DFT results

At the DFT-HSE06 level, the Pb2Sn2S3Se (110) surface (P4mm, no. 99) (8.8 Å film) shows a calculated smallest direct gap of 1.093 eV.